Simulation summary

transition-state theory on r2SCAN+rVV10 (no better than guessing on published processes) run on bare Mo(110) versus amorphous Si3N4 with 4.3 NH2 and 4.3 NH per nm², initial uptake of bis(tert-butylimido)bis(dimethylamido)molybdenum after the inhibitor butanal (100 Pa; a full layer wherever it stays), precursor at 10 Pa (remark: this method missed its lab check on sticking probabilities; first steps on ideal surfaces, not a film's selectivity; one patch of a glass that a learned potential made; the slab has a lower form; this approach missed its lab check on selectivity; uptake on Mo(110) may be too low) finished: base-10 logarithm of the uptake rate on Mo(110) relative to Si3N4 at 150 °C = -62.1, base-10 logarithm of the uptake rate on Mo(110) relative to Si3N4 at 250 °C = -50.7, base-10 logarithm of the uptake rate on Mo(110) relative to Si3N4 at 350 °C = -42.9